{"compound": "Co3Al4", "space_group": "Cm", "method": "WC", "average DOS within approximately ±0.2 eV of the Fermi level [states/eV per atom]": 0.626}
{"compound": "NbWSi4", "space_group": "C2/m", "system": "+0.75% biaxial strain in the (100) plane", "method": "PBE", "average DOS within approximately ±0.2 eV of the Fermi level [states/eV per atom]": 0.266, "E(ε) − E(0) [meV atom⁻¹]": 1.912, "mean in-plane stress (negative in compression) [GPa]": 3.058}